Computed values

1. orthorhombic Bi$_2$TeO$_6$ (010) covered by orthorhombic BaI$_2$ (100), lattice match 2: r2SCAN+rVV10 with HSE06 band edges valence band offset of BaI$_2$ with respect to Bi$_2$TeO$_6$ 1.76 eV, conduction band offset of BaI$_2$ with respect to Bi$_2$TeO$_6$ 2.69 eV
2. tetragonal BaTiO$_3$ (110) covered by tetragonal Li$_2$CN$_2$ (101): r2SCAN+rVV10 with HSE06 band edges valence band offset of Li$_2$CN$_2$ with respect to BaTiO$_3$ 0.949 eV, conduction band offset of Li$_2$CN$_2$ with respect to BaTiO$_3$ 2.58 eV
3. tetragonal Zr$_5$Te$_4$ (100)/cubic ZnTe (110): r2SCAN+rVV10 (remark: this method failed a lab check: work of separation) work of separation (WoS) 0.253 J m⁻²
4. hexagonal Hf$_5$Al$_3$N (10$\bar{1}$0)/orthorhombic P (010) stack: r2SCAN+rVV10 with HSE06 band edges (remark: this method failed a lab check: a barrier's change between two metals on one substrate) electron Schottky barrier 0.257 eV, hole Schottky barrier 0.136 eV
5. I4/mcm Ta2Ni(110) on Fddd TiSi2(010): r2SCAN+rVV10 work of separation (WoS) 5.48 J m⁻², minimum interfacial distance 2.28 Å, work function of Ta$_2$Ni minus that of TiSi$_2$ -0.152 eV
6. cubic Li (110)/orthorhombic ZrPtGe (100), lattice match 4: r2SCAN+rVV10 work of separation (WoS) 2.35 J m⁻², minimum interfacial distance 2.48 Å, work function of Li minus that of ZrPtGe -1.67 eV
7. orthorhombic SrSn (010)/trigonal Ni$_2$In$_3$ (10$\bar{1}$0): r2SCAN+rVV10 work of separation (WoS) 1.79 J m⁻², minimum interfacial distance 2.68 Å, work function of SrSn minus that of Ni$_2$In$_3$ -2.17 eV
8. ZrCuSiAs in P4/nmm: r²SCAN shear modulus 83 GPa, modulus of elasticity in tension 206 GPa
9. tetragonal CaO$_2$ (001)/hexagonal BN (0001): r2SCAN+rVV10 work of separation (WoS) 0.372 J m⁻², minimum interfacial distance 2.90 Å, interface dipole (ID) 0.0106 eV
10. cubic DyH$_2$ (111)/tetragonal CoGa$_3$ (100): r2SCAN+rVV10 work of separation (WoS) 1.80 J m⁻², minimum interfacial distance 2.63 Å, work function of DyH$_2$ minus that of CoGa$_3$ -1.69 eV
11. PtSTe on MoO3: HSE06 with r2SCAN's spin-orbit shift (remark: unreliable, as it has next to no gap) theoretical band gap of MoO$_3$ 3.04 eV, theoretical band gap of PtSTe 1.23 eV
12. monoclinic La$_2$SiO$_5$ (010) covered by tetragonal InGaSb$_2$ (100) [zincblende (110)]: r2SCAN+rVV10 with HSE06 band edges valence band offset of InGaSb$_2$ with respect to La$_2$SiO$_5$ 3.58 eV